When Mg2CdSn5O8 in Pm is calculated with r2SCAN+D3(BJ), the shortest Cd nearest-neighbour distance is 2.255 Å and the longest Cd bond length in the first coordination shell is 2.292 Å.
We ran PBEsol on Cd2Mn2SeTe3 in Cm and found that its shortest Cd nearest-neighbour distance is 2.647 Å and its longest Cd bond length in the first coordination shell is 2.802 Å.
We ran PBE+D3(BJ) on CdZnCl4 in C2/m and found that its shortest Cd nearest-neighbour distance is 2.626 Å and its longest Cd bond length in the first coordination shell is 2.630 Å.
We ran PBE on CdCo2O3 in C2/m and found that its shortest Cd nearest-neighbour distance is 2.364 Å and its longest Cd bond length in the first coordination shell is 2.385 Å.
When Au10CdSn in C2 is calculated with PBEsol, the shortest Cd nearest-neighbour distance is 2.855 Å and the longest Cd bond length in the first coordination shell is 2.952 Å.
We ran PBEsol on CdHg2Zn3O6 in Cm and found that its shortest Cd nearest-neighbour distance is 2.161 Å and its longest Cd bond length in the first coordination shell is 2.223 Å.
We ran r2SCAN on PbCd5S2Se4 in Cm and found that its shortest Cd nearest-neighbour distance is 2.527 Å and its longest Cd bond length in the first coordination shell is 2.710 Å.
We ran r2SCAN on MgCd2Zn3O6 in Cm and found that its shortest Cd nearest-neighbour distance is 2.177 Å and its longest Cd bond length in the first coordination shell is 2.214 Å.